DFT results

InSbSeTe2 (R3m), 2D form, 2L by PBE+D3(BJ) => cleavage energy Ecl 0.5 J m⁻²